Calculated properties

monoclinic Au2Al2SeS3 in Cm / HSE06 / mean distance from the Al site to its 4 nearest neighbours 2.373 Å
monoclinic Al8P5Sb3 in Pm / r²SCAN / mean distance from the Al site to its 4 nearest neighbours 2.488 Å
Ag3AlIn2Te6 in C2 / r²SCAN / mean distance from the Al site to its 4 nearest neighbours 2.650 Å
monoclinic Al6SbAs5 in Cm / r²SCAN / mean distance from the Al site to its 4 nearest neighbours 2.536 Å
monoclinic In3AlP3As in Cm / r²SCAN / mean distance from the Al site to its 4 nearest neighbours 2.414 Å
monoclinic NiAl2S4 in C2/m / rVV10 / mean distance from the Al site to its 4 nearest neighbours 2.299 Å
monoclinic ScAlN2 in C2/m / HSE06 / mean distance from the Al site to its 4 nearest neighbours 1.981 Å
monoclinic YAl2GaN4 in Pm / HSE06 / mean distance from the Al site to its 4 nearest neighbours 1.954 Å
monoclinic In3AlP2Sb2 in Cm / r²SCAN / mean distance from the Al site to its 4 nearest neighbours 2.572 Å
monoclinic Al2SSe2 in Cc, in the Ga2SSe2 lattice / r²SCAN / mean distance from the Al site to its 4 nearest neighbours 2.372 Å
monoclinic Al5P4Sb in Cm / HSE06 / mean distance from the Al site to its 4 nearest neighbours 2.432 Å
AlSn3C3N in Pm / HSE06 / mean distance from the Al site to its 4 nearest neighbours 2.037 Å